* LaAlPbGe [P3m1]: PBEsol+SOC (remark: doubtful: it includes the strain energy of another functional's geometry) excess enthalpy over a mechanical mixture of P-3m1 LaAlGe₂ and P-3m1 LaAlPb₂ 64.26 meV per atom